Simulation summary

clean GaAs(111)A-2×2, neutral Se atom on As's site, 1.66 nm² cell
functional: HSE06-D3(BJ)//r2SCAN+rVV10
remark: r2SCAN+rVV10 missed its lab check; its electronic state is in doubt; may include the trapping of the dopant's carrier
segregation energy from the sixth to the fourth atomic layer, negative if favourable: -0.15 eV

adsorbate-free GaAs(111)A in its (2×2) phase, neutral S atom on As's site, 1.66 nm² cell
functional: HSE06-D3(BJ)//r2SCAN+rVV10
remark: r2SCAN+rVV10 missed its lab check; its electronic state is in doubt; may include the trapping of the dopant's carrier
segregation energy from the sixth to the fourth atomic layer, negative if favourable: -0.14 eV